{"formula": "AlBNSb(11-20)", "sg": "R3m", "case": "d_slab = 6.8 Å", "xc": "PET-OMat-S (machine-learned potential)", "E_surf [J/m^2]": 0.40}
{"formula": "CaZn3O4(010)", "sg": "Amm2", "case": "d_slab = 11.8 Å", "xc": "rigid-ion Morse (force field)", "remark": "doubtful: the cells may differ in a second way, such as a distortion that only some of them made, so their differences needn't come from the stated change", "E_surf [J/m^2]": 0.80}
{"formula": "Hf2N2O", "sg": "I4/mmm", "case": "(101) surface, 3.7 Å film", "xc": "r²SCAN", "E_surf [J/m^2]": 1.12}
{"formula": "epsilon-FeSi-type NiSi(001)", "case": "d_slab = 8.9 Å", "xc": "PBEsol", "E_surf [J/m^2]": 1.08}
{"formula": "WMo(001)", "sg": "P2_1/m", "case": "d_slab = 20.5 Å", "xc": "PET-OMAD-S (machine-learned potential)", "E_surf [J/m^2]": 3.62}
{"formula": "ReSTe(001)", "sg": "F-43m", "case": "d_slab = 10.0 Å", "xc": "PBEsol", "E_surf [J/m^2]": 0.66}
{"formula": "Fe2CoNi", "sg": "Cm", "case": "(010) surface, 5.0 Å film", "xc": "EAM (force field)", "E_surf [J/m^2]": 1.93}
{"formula": "D022-TiGa3(100)", "sg": "I4/mmm", "case": "d_slab = 7.6 Å", "xc": "r²SCAN", "remark": "doubtful: it includes the strain energy of another functional's geometry", "E_surf [J/m^2]": 1.66}
{"formula": "Sc4AlN5(110)", "sg": "I4/mmm", "case": "d_slab = 4.5 Å", "xc": "LDA", "remark": "doubtful: it includes the strain energy of another functional's geometry", "E_surf [J/m^2]": 1.57}
{"formula": "B2 RuZr(110)", "sg": "Pm-3m", "case": "d_slab = 6.9 Å", "xc": "PBE", "remark": "doubtful: it includes the strain energy of another functional's geometry", "E_surf [J/m^2]": 2.11}
{"formula": "La2Al2I(11-20)", "sg": "P6_3/mmc", "case": "d_slab = 4.4 Å", "xc": "r2SCAN+SOC", "remark": "doubtful: it includes the strain energy of another functional's geometry", "E_surf [J/m^2]": 0.93}
{"formula": "InAlN2", "sg": "Cm", "case": "(010) surface, 6.6 Å film", "xc": "BLYP+D3", "remark": "doubtful: it includes the strain energy of another functional's geometry", "E_surf [J/m^2]": 1.90}